First-principles data

Task: estimate the HSE result for the In$_\text{Al}$ defect in w-aluminium nitride (most favourable atomic arrangement for each defect charge) (remark: not checked against measurements).
Answer: defect relaxation volume for q = 0 8.8 Å^3, biaxial strain coefficient of the formation energy, (001) plane, tensile strain positive, charge state q = 0 -163 meV/% and strain derivative of the defect formation energy under uniaxial tension along [100], charge state 0 -58 meV/%

Q: What does r2SCAN (VASP) give for Sb_P at the (111) intrinsic stacking fault in indium monophosphide (InP) (F-43m) (in the q = 0 charge state)?
A: The ΔV$_{rel}$ at a site remote from the fault plane is 15.5 Å^3.